{"formula": "lead tin sulfide Pb7SnS8", "sg": "I4/mmm", "case": "Ag atom occupying a Pb lattice site (site 1 of 2), 1 in 14", "xc": "r2SCAN", "remark": "doubtful", "substitutional energy [eV]": 1.36}
{"formula": "InGa3P2As2", "sg": "P-4m2", "case": "Ge substituting for P, 1 in 8", "xc": "PBEsol", "substitutional energy [eV]": 1.25}
{"formula": "Sb6Se4Te5", "sg": "C2/m", "case": "Br atom occupying a Se lattice site (3-fold site), 1 in 12", "xc": "PET-OMat-S+D3(BJ) (machine-learned potential)", "substitutional energy [eV]": -0.51}
{"formula": "GeAs2Te4", "sg": "R-3m", "case": "W atom occupying a Ge lattice site, 1 in 4", "xc": "r2SCAN+rVV10", "remark": "doubtful", "substitutional energy [eV]": 1.86}
{"formula": "MoSi2-type Ti2Pd", "sg": "I4/mmm", "case": "Re substituting for Ti, 1 in 18", "xc": "PBEsol", "substitutional energy [eV]": 1.05}
{"formula": "YRh4Ga6 intermetallic", "sg": "P-6m2", "case": "Au atom occupying a Rh lattice site (10-fold site), 1 in 12", "xc": "optB88-vdW", "remark": "doubtful: it includes the strain energy of another functional's geometry", "substitutional energy [eV]": 0.54}
{"formula": "wurtzite AlN", "sg": "P63mc", "case": "Cl substituting for N, 1 in 36", "xc": "LDA", "remark": "doubtful: it includes the strain energy of another functional's geometry", "substitutional energy [eV]": 7.88}
{"formula": "K2SiAs2", "sg": "Ibam", "case": "Ga atom occupying a Si lattice site, 1 in 10", "xc": "LDA", "substitutional energy [eV]": 0.26}
{"formula": "zinc indium selenide Zn3In2Se6", "sg": "R3", "case": "Br atom occupying a Se lattice site (site 1 of 4), 1 in 18", "xc": "WC", "remark": "doubtful: it includes the strain energy of another functional's geometry", "substitutional energy [eV]": 0.78}
{"formula": "Ti2CrRh2CoAl2", "sg": "P-4m2", "case": "Pt atom occupying a Rh lattice site (site 1 of 2), 1 in 8", "xc": "MACE-MPA-0 (machine-learned potential)", "substitutional energy [eV]": -0.13}
{"formula": "lanthanum yttrium sulfide La3Y5S8", "sg": "R-3m", "case": "Se atom occupying a S lattice site (next to 2 La and 4 Y), 1 in 16", "xc": "LDA", "remark": "doubtful: it includes the strain energy of another functional's geometry", "substitutional energy [eV]": 0.74}
{"formula": "indium gallium aluminum phosphide In2GaAl3P6", "sg": "P3m1", "case": "Si atom occupying an In lattice site (site 1 of 2), 1 in 6", "xc": "MACE-MPA-0+D3(BJ) (machine-learned potential)", "substitutional energy [eV]": -0.01}
{"formula": "Co2Al5", "sg": "P63/mmc", "case": "Ga substituting for Co (12-fold site), 1 in 8", "xc": "OFR2", "remark": "doubtful: it includes the strain energy of another functional's geometry", "substitutional energy [eV]": 2.56}
{"formula": "In2Ga4As5Sb", "sg": "Pm", "case": "Si atom occupying a Ga lattice site (site 1 of 4), 1 in 8", "xc": "HSE06", "remark": "doubtful: it includes the strain energy of another functional's geometry", "substitutional energy [eV]": 1.61}
{"formula": "Sc4AsSbBi2", "sg": "P2/m", "case": "Sn atom occupying a Bi lattice site (site 1 of 2), 1 in 8", "xc": "LDA", "remark": "doubtful: it includes the strain energy of another functional's geometry", "substitutional energy [eV]": 0.80}
{"formula": "Cu2GeS3", "sg": "Fdd2", "case": "P atom occupying a S lattice site (site 1 of 3), 1 in 12", "xc": "AM05", "remark": "doubtful: it includes the strain energy of another functional's geometry", "substitutional energy [eV]": 0.91}
{"formula": "YTi2Co2 intermetallic", "sg": "I4/mmm", "case": "Cu atom occupying a Co lattice site, 1 in 10", "xc": "rMS-RPBEl", "remark": "doubtful: it includes the strain energy of another functional's geometry", "substitutional energy [eV]": 0.53}
{"formula": "zirconium tantalum aluminum carbide ZrTa5Al2C4", "sg": "P-3m1", "case": "W atom occupying a Ta lattice site (site 3 of 3), 1 in 20", "xc": "PBEsol", "substitutional energy [eV]": 1.73}
{"formula": "CuO", "sg": "P42/mmc", "case": "Mo substituting for Cu, 1 in 16", "xc": "PBEsol", "remark": "doubtful", "substitutional energy [eV]": -0.53}
{"formula": "In5N2PAs2", "sg": "Cm", "case": "Sb substituting for As, 1 in 6", "xc": "optPBE-vdW", "remark": "doubtful: it includes the strain energy of another functional's geometry", "substitutional energy [eV]": 0.71}
{"formula": "Zr2Pd9Zn intermetallic", "sg": "P4/mmm", "case": "Ta atom occupying a Zr lattice site, 1 in 4", "xc": "LDA", "remark": "doubtful: it includes the strain energy of another functional's geometry", "substitutional energy [eV]": 1.12}
{"formula": "SrTeO3", "sg": "P21/c", "case": "Bi substituting for Te, 1 in 8", "xc": "r2SCAN", "substitutional energy [eV]": 1.90}
{"formula": "SnSSe", "sg": "F-43m", "case": "Cl atom occupying a S lattice site, 1 in 16", "xc": "vdW-DF-cx", "remark": "doubtful: it includes the strain energy of another functional's geometry", "substitutional energy [eV]": -0.93}
{"formula": "magnesium silicide Mg5Si3", "sg": "I4/mcm", "case": "Ag atom occupying a Mg lattice site (5-fold site), 1 in 40", "xc": "PBEsol", "substitutional energy [eV]": 0.58}
{"formula": "TaSn4S6Se4", "sg": "P3m1", "case": "As substituting for S (site 6 of 6), 1 in 18", "xc": "HSE06+D3(BJ)", "substitutional energy [eV]": 2.23}
{"formula": "BaV2P2", "sg": "I4/mmm", "case": "As substituting for P, 1 in 10", "xc": "PET-OMAD-S (machine-learned potential)", "substitutional energy [eV]": 0.51}
{"formula": "RbYbO2", "sg": "R-3m", "case": "N substituting for O, 1 in 14", "xc": "HSE06", "remark": "doubtful: it includes the strain energy of another functional's geometry", "substitutional energy [eV]": 5.48}
{"formula": "delta-Al3Ni2", "sg": "P-3m1", "case": "Ge substituting for Ni, 1 in 12", "xc": "SevenNet-l3i5 (machine-learned potential)", "substitutional energy [eV]": 2.06}
{"formula": "Zr4CuAs", "sg": "P4/mcc", "case": "Pd substituting for Cu, 1 in 4", "xc": "r2SCAN", "substitutional energy [eV]": -1.05}
{"formula": "Pt3Al", "sg": "P4/mbm", "case": "Be substituting for Pt (site 3 of 3), 1 in 24", "xc": "MS-B86bl", "remark": "doubtful: it includes the strain energy of another functional's geometry", "substitutional energy [eV]": -0.30}
{"formula": "Nb3In", "sg": "Pm-3n", "case": "Hf substituting for Nb, 1 in 24", "xc": "r2SCAN+SOC", "substitutional energy [eV]": -0.22}
{"formula": "lanthanum yttrium indium telluride LaY2In3Te6", "sg": "C2/m", "case": "Sb atom occupying a Te lattice site (site 2 of 2), 1 in 18", "xc": "TM", "remark": "doubtful: it includes the strain energy of another functional's geometry", "substitutional energy [eV]": 1.10}